DFT (LDA) gives ordered Mg0.6Cd0.2Hg0.2Se0.2Te0.8 (space group Cm) (remark: doubtful: it includes the strain energy of another functional's geometry) an enthalpy of formation of -0.63 eV/atom. DFT-PBEsol gives LiSbSe2 (space group I4_1/amd) an enthalpy of formation of -0.65 eV/atom. PET-OMat-S (machine-learned potential) predicts that SrPtAgGa2 (space group P4/nmm) has an enthalpy of formation of -0.61 eV/atom. DFT (r2SCAN) predicts that ullmannite-type IrBiTe has an enthalpy of formation of -0.30 eV/atom. r2SCAN+D3(BJ) gives Hf3SnSe8 (space group P2/m) an enthalpy of formation of -1.23 eV/atom. DFT (r2SCAN) gives ordered In0.2Ga0.4Al0.4P0.6Sb0.4 (space group C2) an enthalpy of formation of -0.37 eV/atom. DFT (r2SCAN) predicts that WTi3C4 (space group I4/mmm) has an enthalpy of formation of -0.85 eV/atom. DFT-PBEsol predicts that ordered Ga0.5Al0.5Sb (space group C222) has an enthalpy of formation of 0.03 eV/atom. r2SCAN+SOC gives Ag2SnTe3 (space group Cmc2_1) (remark: doubtful: it includes the strain energy of another functional's geometry) an enthalpy of formation of -0.15 eV/atom. DFT-PBEsol gives Mg3Zr2TaZn3Sn3 (space group P-1) an enthalpy of formation of -0.20 eV/atom. hybrid DFT (HSE06) predicts that Y2RhSi3 (space group P6_3/mmc) (remark: doubtful: it includes the strain energy of another functional's geometry) has an enthalpy of formation of -1.08 eV/atom. hybrid DFT (HSE06) predicts that MgZnGaPN4 (space group Pc) has an enthalpy of formation of -0.69 eV/atom.